oxidation of the Si–Ge bond in the SiGe cluster model SiH2(OH)-GeH3 by ClO⁻ in water, 3 further explicit waters, etchant at 1 mol/L, an alternative to the lowest path found, multistep oxidation; r2SCAN-D4/SMD//B3LYP-D4 (remark: this method missed its lab check; only the oxidant's O transfer was searched, and its Cl transfer may be much faster; ωB97M-V's barriers for Ge and SiGe are far above those from measured etch rates); Gibbs free energy barrier at 25 °C (largest rise from the reactants or any preceding minimum) 32.4 kJ/mol